At the SOGGA level, AgEu₄As in Cmmm (remark: doubtful) shows a density of electronic states g(E) within roughly 0.2 eV on either side of the Fermi level of 1.546 states/eV per atom.
According to LDA, Sc₂CF₂ in R3̄m (biaxial ε∥ = +0.75%, (0001) plane) has a calculated lowest direct bandgap of 1.366 eV.
At the rVV10 level, CuSbS₄ in C2/c shows a formation enthalpy of -0.04 eV per atom.
According to LDA, Ga₄Te₃Se in P3m1 has a B0 of 30 GPa.
According to PBEsol, PdAuTi₆ in Pm3̄ has a room-temperature resistivity of 46.2 micro-ohm cm.
At the LDA level, TlCl in Cmcm shows a calculated lowest direct bandgap of 2.058 eV. In the lab, TlCl (CsCl structure, Pm-3m) shows a smallest direct gap of 3.41 eV (4.2 K, X6+ to X6-).
At the GLLB-SC level, P₂O₃ in R3m shows a calculated lowest direct bandgap of 6.985 eV.
At the WC level, Sn3PbGe4Si4 in P1 (remark: doubtful: it includes the strain energy of another functional's geometry) shows a formation energy referenced to the C2/m phases of SnGeSi and PbGeSi of 4.231 meV per atom.
At the HSE06 level, Ag3Sc2Au2Zn in P-4m2 shows a calculated band gap of 0.00 eV.
According to PBEsol, Ga₂Sc₆O in Fm3̄m (same cell size and shape as Sc₆Al₂O) has a calculated band gap of 0.00 eV.
At the vdW-DF-cx level, Li5PS in P4/mmm (+1.6% uniaxial strain along [001], other dimensions held) shows an energy difference ΔE with respect to the unstrained lattice of 0.635 meV per atom and a uniaxial stress (+ tensile, − compressive) of 1.114 GPa.
According to HSE06, WTiZr2S8 in C2/m has a calculated band gap of 0.00 eV.
At the HSE06 level, Nb₄N₅ in I4/m (+1.6% biaxial strain parallel to (001), zero out-of-plane strain) shows a density of electronic states g(E) within roughly 0.2 eV on either side of the Fermi level of 0.172 states/eV per atom, an energy difference ΔE with respect to the unstrained lattice of 11.75 meV per atom and a mean biaxial stress (tension positive) of 10.17 GPa.
At the r2SCAN+rVV10 level, V₂Ni₂ZnO₈ in Cmce (remark: doubtful) shows a conduction-band effective mass of 4.91 mₑ.
According to PBEsol, Mg₂Cd₂SeTe₃ in P3m1 has a calculated lowest direct bandgap of 1.170 eV.
According to HSE06, Cd₃PbSe₄ in Cm has a frequency of the lowest Γ-point optical mode (negative values denote imaginary frequencies) of 24.84 cm^-1.